DFT results

When Cl at the grain boundary of a Σ13 (431)[-111] symmetric tilt bicrystal of bcc Mo (interstitial solute, 3.95×10¹⁴ atoms/cm²) is calculated with LAK + Landauer transport (remark: the same calculation in r2SCAN missed its lab check on pure metals' clean boundaries; may not be converged), the RA_doped − RA_clean is 0.317 fΩ m², the specific resistance is 1.18 fΩ m², the mean probability of electron backscattering at the interface is 57.3 % and the specific Landauer conductance (per unit area) is 0.4859 ×10¹⁵ S/m². We ran r2SCAN+rVV10 on the etch step (*O)3SiCl + HF(g) + H2O(g) → (*O)3SiF + HCl(g) + H2O(g) (HF replacing Cl, with H2O as the proton's relay) on α-cristobalite SiO2(101) with 4.9 single silanols per nm² (1.63 nm² cell) and found that its zero-point energy term ΔZPE in the reaction barrier from the adsorbed state is -0.01 eV, its ZPE correction to the transition-state energy relative to the separated reactants is 0.16 eV, its zero-point vibrational energy (ZPVE) correction to the coadsorption energy of the two unreacted molecules is 0.17 eV and its change in zero-point energy from isolated reactants to isolated products is -0.03 eV. We ran PBE0-D3(BJ)/SMD//B3LYP-D4 on Ge–O scission by HF<sub>2</sub>⁻(aq) in the Ge(OH)<sub>3</sub>-OSi(OH)<sub>3</sub> cluster representing the oxide of SiGe (3 added explicit waters, c(etchant) = 1 mol/L, associative path instead of the lowest path located) (remark: this method missed its lab check; the vibrations don't confirm a saddle) and found that its Gibbs free energy barrier at 25 °C (largest rise from the reactants or any preceding minimum) is 31.3 kJ/mol. When ZrSi2-type HfSi<sub>2</sub> (r²SCAN meta-GGA geometry, axes labelled b, a, c from longest to shortest) is calculated with r²SCAN, the G/A (ballistic) across (111) is 0.376 ×10¹⁵ S/m². We ran r2SCAN + a Boltzmann size-effect model on C40 TaSi2 (P6222) (averaged over orientations, single crystal with fully diffuse surfaces) (remark: not checked against measurements; its bulk resistivity comes from a calculation that missed its lab check) and found that its resistivity at 295 K for a film thickness of 5 nm is 53.2 uOhm cm, its resistivity at 295 K for a film thickness of 10 nm is 42.6 uOhm cm, its resistivity at 295 K for a film thickness of 20 nm is 37.0 uOhm cm and its resistivity at 295 K for a film thickness of 50 nm is 33.7 uOhm cm. We ran PBEsol on r2SCAN geometries on Mg at an Ti site in a-Ti<sub>42</sub>C<sub>17</sub>N<sub>41</sub> (site-averaged) (remark: not checked against measurements; a learned potential made the glass) and found that its E<sub>sub</sub> with μ_Mg and μ_Ti set to the bulk elements is 2.32 eV. We ran r2SCAN+rVV10 on the band of the C-H stretch of CH3 bonded to N (one mode per cell) at the reacting site after the step Si-H* + Hf(NEtMe)4 → Si-NEtMe* + HfH(NEtMe)3 on Si(100)-(2×1), with one H on each dimer atom (1.2 nm² cell) (remark: the product may have lower forms) and found that its mean bond length ⟨r⟩ of the stretching bonds is 1.096 angstrom and its bond-parallel Cartesian force constant k<sub>∥</sub> between the two bonded atoms is 28.8 eV/Å². We ran r²SCAN on a Ga vacancy near the interface of Al2O3 on GaN(0001) (6.1 Å into the GaN from interface 1 (Ga-face (0001) GaN against Al<sub>2</sub>O<sub>3</sub>), site bonded to 4 N) (remark: one site in one model; the defect moves or rebonds away from this site; the same calculation in HSE06 missed its lab check) and found that its +3/0 CTL relative to the GaN VBM is 0.13 eV. When In solute substituting for Rh at the 60° dislocation with Burgers vector 1/2⟨110⟩ in Rh (Fm-3m) (b = 1/2⟨110⟩, line direction ⟨110⟩, slip plane (111), defect spacing of 8.0 Å along the line) is calculated with GGA-PBEsol, the nearest-neighbor distance of In at the dislocation core is 2.65 angstrom, the Löwdin charge on In at the dislocation core is -0.62 e, the distance from the dislocation core center to the most stable site is 3.0 angstrom and the excess Voronoi cell volume at its preferred segregation site in the solute-free core is 7.3 %. When a substrate-free ZrO<sub>2</sub> film 8 cation layers thick, cut parallel to the (110) plane of the monoclinic P21/c crystal (39 Å² surface cell, 1 × (one O swapped for 2 F) on each of the top and bottom faces) is calculated with r2SCAN+rVV10 (remark: not checked against measurements), the mean cation–fluorine bond length for 1-fold coordinated surface fluorine is 1.92 angstrom, the average net Bader charge of F with 1 cation neighbor at the surface is -0.70 e, the mean bond distance from surface F to its 2 nearest-neighbor cations is 2.16 angstrom, the Bader partial charge averaged over surface fluorine atoms bridging 2 cations is -0.78 e, the mean bond distance from surface O to its 3 nearest-neighbor cations is 2.10 angstrom and the Bader partial charge averaged over surface oxygen atoms bridging 3 cations is -1.30 e. When the P–Pt pair (neutral atoms, isolated) (different orbitals for different spins, lowest state found) is calculated with scalar-relativistic r2SCAN, the net unpaired electron count at an internuclear distance of 2 Å is 1. When the gas-phase reaction Al(CH3CH(CH2)CH3)2(acac) → Al(CH3C(O)CHC(CH2)O)(CH3CH(CH2)CH3) + CH3CH(CH3)CH3 (acac: acetylacetonate) is calculated with optB88-vdW//PBE0-D3(BJ) (remark: not checked against measurements), the molar reaction enthalpy at 298 K is 91.6 kJ/mol. When Cl⁻ formation from gaseous V(SiH<sub>3</sub>)Cl<sub>3</sub> by electron-induced ion-pair dissociation, leaving a rearranged V(SiH<sub>3</sub>)Cl<sub>2</sub>⁺ fragment is calculated with r2SCAN-D4//ωB97X-D3(BJ) (remark: not checked against measurements), the thermodynamic threshold (T = 0 K) is 7.69 eV. When a ruthenium-vacancy complex in fcc Ir (Fm-3m) (at the lowest point of the migration energy curve) is calculated with GGA-PBEsol (remark: a rival form or path lies close; this method missed its lab check), the lowest principal elastic dipole moment (positive sign: defect expands the lattice) is -14.7 eV, the intermediate eigenvalue of the elastic dipole tensor (positive for lattice expansion) is -14.7 eV and the maximum eigenvalue of the elastic dipole tensor P<sub>ij</sub> (positive = expansive) is -14.6 eV. When gallium and niobium co-doped tetragonal-phase ZrO<sub>2</sub> (P42/nmc), at 12.5% and 12.5% of cation sites, respectively (relaxed lattice parameters and positions (zero stress), one Zr<sub>24</sub>Ga<sub>4</sub>Nb<sub>4</sub>O<sub>64</sub> SQS, no configurational averaging) is calculated with HSE06 on r2SCAN+rVV10 geometries (remark: the same calculation in r2SCAN+rVV10 missed its lab check; the tetragonal cell is distorted, and is tetragonal only on average), the energy difference from the monoclinic phase, E − E<sub>monoclinic</sub> is 37.0 meV per formula unit. When wurtzite GaN alloyed with Mg and W at 25% and 8.33% of the cation sites, respectively (zero stress, one Ga<sub>32</sub>Mg<sub>12</sub>W<sub>4</sub>N<sub>48</sub> special quasirandom structure (SQS), single-domain) is calculated with r2SCAN+rVV10 (remark: not checked against measurements), the stress-form piezoelectric constant (e33) is 1.03 C m⁻², the stress-form piezoelectric constant (e31) is -0.37 C m⁻², the stress-form piezoelectric constant (e15) is -0.26 C m⁻² and the e31,f piezoelectric coefficient of a substrate-clamped film is -0.72 C m⁻².